ZrPd$_6$Au$_2$ (space group C2/m) / SevenNet-0 (machine-learned potential) / Hill-averaged shear modulus G$_H$: 34.72 GPa / Hill-averaged Young's modulus: 96.91 GPa / polycrystalline Poisson's ratio ν (Hill average): 0.396 / longitudinal sound speed in the polycrystalline material: 3.986 km s⁻¹ / polycrystalline shear wave velocity: 1.657 km s⁻¹ / Debye temperature from elastic constants: 219.7 K
Rb$_2$NaP (space group P6$_3$/mmc), (10-10)-oriented surface, 18.2 Å thick layer / r2SCAN+SOC / computed energy band gap: 0.00 eV
Y3Rh2In (space group P4/mmm), (110) surface, 7.2 Å film / PBEsol (remark: doubtful) / mean density of states in a window of roughly ±0.2 eV centred on E$_F$: 0.874 states/eV per atom
Ca$_3$MgN (space group Pm-3m), iron dopant on a magnesium site, 1/8 substitution / r2SCAN (remark: doubtful: the cells may be in different spin or electronic states, so their differences needn't come from the stated change) / substitution energy: 1.26 eV
silver tricyanomethanide (space group Ima2), boron dopant on a nitrogen site (site 2 of 2), x_B = 5.56% / DD-RSH-CAM (remark: doubtful) / computed largest energy gap near the Fermi level: 3.386 eV
Ti$_3$Ir$_4$In (space group P4/mmm), mercury dopant on an indium site, 1/4 substitution / HSEsol / mean density of states in a window of roughly ±0.4 eV centred on E$_F$: 0.371 states/eV per atom
FeRh2S4 (space group I41/amd), neutral Rh vacancy, 28-atom cell / r2SCAN+SOC / mean density of states in a window of roughly ±0.4 eV centred on E$_F$: 0.605 states/eV per atom
SrCaIr$_2$Si$_2$ (space group P4mm), cobalt dopant on an iridium site, 1/8 substitution / LDA (remark: doubtful: it includes the strain energy of another functional's geometry) / substitution energy: 0.81 eV
Hf$_5$ZrC$_3$N$_3$ (space group P3m1), neutral carbon-on-nitrogen antisite defect (site 2 of 3), supercell size: 36 atoms / r2SCAN / mean outward relaxation of the nearest neighbours around the defect: -0.021 Å / maximum displacement of a host atom from its unrelaxed position: 0.032 Å
BaIn$_4$Ga$_3$ (space group P4/mmm), strontium dopant on a barium site, 1/4 substitution / vdW-DF3-opt1 (remark: doubtful: it includes the strain energy of another functional's geometry) / substitution energy: 0.49 eV
TaNbVW (space group F-43m), (110)-oriented surface, 11.2 Å thick layer / HSE06 / computed energy band gap: 0.00 eV
ZrNiSi (space group Imm2), (100)-oriented surface, 3.9 Å thick layer / PBEsol / computed energy band gap: 0.00 eV
BeCu$_2$I$_4$ (space group I-42m), (101)-oriented surface, 10.5 Å thick layer / HSE06 / E$_{vac}$ − E$_{CBM}$: 2.26 eV
ilmenite cadmium metastannate, scandium dopant on a tin site, 1/8 substitution / BLYP / computed largest energy gap near the Fermi level: 1.369 eV / computed HOMO-LUMO gap: 0.000 eV; vs observed: undoped CdSnO3 (ilmenite, R-3): band gap 3.07 eV
FrAlPo$_2$ (space group C2/c) / PBEsol / polycrystalline shear wave velocity: 0.907 km s⁻¹ / Debye temperature from elastic constants: 86.53 K
InGa5AlSb7 (space group Cm), neutral Al interstitial, 42-atom cell / r2SCAN / maximum displacement of a host atom from its unrelaxed position: 2.691 Å
TaTi$_5$C$_4$Si$_2$ (space group P-3m1), hafnium dopant on a titanium site (site 1 of 3), 1/20 substitution / HSE06 (remark: doubtful: it includes the strain energy of another functional's geometry) / substitution energy: 0.32 eV
Pd$_4$Au$_3$In$_2$ (space group C2/m), (001)-oriented surface, 8.3 Å thick layer / HSE06 (remark: doubtful: it includes the strain energy of another functional's geometry) / surface energy σ: 1.16 J m-2
YSc$_2$N (space group R-3m), (11-20)-oriented surface, 6.5 Å thick layer / r2SCAN / computed energy band gap: 0.00 eV
MgZr$_9$In$_2$ (space group P4/mmm), aluminum dopant on a magnesium site, 1/4 substitution / r2SCAN / mean density of states in a window of roughly ±0.4 eV centred on E$_F$: 0.879 states/eV per atom
PtPd8As2 (space group C2/m), (110) surface, 3.8 Å film / LDA / WF: 4.94 eV
Hf$_4$GaC$_3$ (space group P6$_3$/mmc), nitrogen dopant on a carbon site (site 2 of 2), 1/18 substitution / MACE-MPA-0 (machine-learned potential) / substitution energy: -1.53 eV
In$_5$Ga$_3$Te$_4$Se$_4$ (space group Cm), two-dimensional (2D) nanosheet, layer number N = 1 / HSE12s / computed E$_g$^dir: 1.564 eV
Sc$_3$ZnO (space group Pm-3m), neutral scandium-on-zinc antisite defect, vs. pure elements, 40 atoms/cell / LDA (remark: doubtful: it includes the strain energy of another functional's geometry) / defect formation energy: 2.06 eV